Simulation summary

| compound | space group | system | method | remark | result |
|---|---|---|---|---|---|
| Ir₂Au₃PtFe₂ | Pmmm | +0.8% biaxial strain in the (010) plane | DFT (r2SCAN) | - | N(E) within ~0.2 eV of EF 0.685 states/eV per atom; spin polarisation of the electronic states near the Fermi level -48.50 %; highest spin magnetic moment among all atomic sites 3.441 μB |
| CuNiNb₆ | Pm3̄ | - | HISS+SOC | - | N(E) within ~0.2 eV of EF 0.987 states/eV per atom |
| InSc₂S | R3m | +3.38% shear strain between [0001] and [1-100] | DFT-PBEsol | - | N(E) within ~0.2 eV of EF 0.546 states/eV per atom; ⟨vF⟩ 3.594 10⁵ m/s; strain energy per atom 4.020 meV atom⁻¹; shear stress 1.894 GPa |
| Hf₂Cr₂C₃ | R3m | - | AM05 | doubtful: the average over energy may be far from the value at the Fermi level itself, and can even change the other way | N(E) within ~0.2 eV of EF 0.297 states/eV per atom |
| Al₃TiHf₄ | Fmmm | - | DFT (r2SCAN) | - | N(E) within ~0.2 eV of EF 0.939 states/eV per atom |
| In₂V₃TiB₂ | P3m1 | - | DFT-PBEsol | - | N(E) within ~0.2 eV of EF 0.479 states/eV per atom |
| Hf₃Ta₃GeSi₂ | P6̄2m | - | DFT-PBEsol | - | N(E) within ~0.2 eV of EF 0.542 states/eV per atom |
| Sn₄Pt | Ccce | +1.5% shear strain between [010] and [001] | TM | - | N(E) within ~0.2 eV of EF 0.315 states/eV per atom |
| Ca2La2Pd2CuAg | Cm | - | DFT (LDA) | - | N(E) within ~0.2 eV of EF 0.708 states/eV per atom |
| GeSe | Pmma | - | hybrid DFT (HSE06) | - | N(E) within ~0.2 eV of EF 0.019 states/eV per atom |
| Mn₂Pd₅Sb | I4/mmm | - | DFT-PBEsol | not the ground state | N(E) within ~0.2 eV of EF 0.514 states/eV per atom; spin polarisation of the electronic states near the Fermi level -0.25 %; Voigt–Reuss–Hill shear modulus 53.91 GPa; E_VRH 145.8 GPa; single-crystal elastic constant C11 217.9 GPa; single-crystal elastic constant C12 132.4 GPa |
| TiAl3-type Pd3In | I4/mmm | - | WC | - | N(E) within ~0.2 eV of EF 0.442 states/eV per atom; ⟨vF⟩ 5.923 10⁵ m/s |